First-principles data

Within DFT-PBEsol, rhombohedral In1 Sb1 Se3 [R3c, no. 161] (remark: without LO-TO splitting) is found to have a highest Γ-point phonon frequency of 192 cm^-1.

Cs4SeTe [P4/mmm] was studied in PET-MAD-S 1.6 (machine-learned potential) (remark: without LO-TO splitting), where its highest Γ-point phonon frequency equals 90 cm^-1.

tetragonal Cu2 Mo1 Pt3 [P4/mmm, no. 123] was studied in DFT-PBEsol (remark: without LO-TO splitting), where its highest Γ-point phonon frequency equals 239 cm^-1.

Within PET-OMat-S (machine-learned potential), rhombohedral C1 Ir1 V2 [R3m, no. 160] (remark: without LO-TO splitting) is found to have a highest Γ-point phonon frequency of 725 cm^-1.